Simulation summary

Calculations on Zn2TeSe (R3m) with r²SCAN+rVV10 yield a ρ of 5.55 g cm⁻³, a formation energy with respect to competing phases of 31 meV atom⁻¹ and an energy of cohesion of 2.79 eV atom⁻¹. Calculations on Hg3Lu (P6_3/mmc, no. 194) with r²SCAN+rVV10 yield a ρ of 14.63 g cm⁻³, a formation energy with respect to competing phases of -41 meV atom⁻¹, an energy of cohesion of 2.07 eV atom⁻¹ and a D(E_F) of 0.42 per eV per atom. With r²SCAN+rVV10, we obtain for tetragonal PdO (P4_2/mmc, no. 131) a ρ of 8.22 g cm⁻³, a formation energy with respect to competing phases of -124 meV atom⁻¹ and an energy of cohesion of 4.26 eV atom⁻¹. In the lab, it shows a density of 8.3 g/cm³ and a cohesive energy of 741 kJ/mol (heats of formation). With DFT-r2SCAN, we obtain for Th3Li2K2P4 (P3m1, no. 156) a ρ of 4.94 g cm⁻³, a formation energy with respect to competing phases of 47 meV atom⁻¹, an energy of cohesion of 4.44 eV atom⁻¹ and a D(E_F) of 0.52 per eV per atom. With r²SCAN+rVV10, we obtain for ordered NaBr0.5Cl2.5 (C2/m, no. 12) a ρ of 2.34 g cm⁻³, a formation energy with respect to competing phases of 51 meV atom⁻¹ and an energy of cohesion of 2.40 eV atom⁻¹. With DFT-r2SCAN, we obtain for YTiNbO6 (P21/m) a ρ of 5.12 g cm⁻³, a formation energy with respect to competing phases of 17 meV atom⁻¹ and an energy of cohesion of 6.99 eV atom⁻¹. With DFT-PBEsol, we obtain for GaZnLi2 (F-43m, no. 216) a ρ of 4.42 g cm⁻³ and a D(E_F) of 0.23 per eV per atom. Calculations on MoAsTeSe (P-3m1, no. 164) with r²SCAN+D4 yield a ρ of 6.59 g cm⁻³ and a formation energy with respect to competing phases of 28 meV atom⁻¹. Calculations on RbBaAlF6 (P3m1) with DFT-r2SCAN yield a ρ of 4.75 g cm⁻³ and an energy of cohesion of 5.15 eV atom⁻¹. Calculations on ZrSiTe (P4/nmm, no. 129) with optB86b-vdW yield a ρ of 6.34 g cm⁻³ and a D(E_F) of 0.13 per eV per atom. When it is measured, the density is 6.309 g/cm³ (tetragonal, X-ray density from lattice parameters). Calculations on LuOI (P4/nmm, no. 129) with r²SCAN+D4 yield a ρ of 7.67 g cm⁻³ and a formation energy with respect to competing phases of -80 meV atom⁻¹. Calculations on LuBr3 (P6_3/mmc, no. 194) with r²SCAN+rVV10 yield a ρ of 4.71 g cm⁻³, a formation energy with respect to competing phases of 118 meV atom⁻¹ and an energy of cohesion of 4.20 eV atom⁻¹. When LuBr3 (rhombohedral, R-3) is measured, the density is 5.17 g/cm³.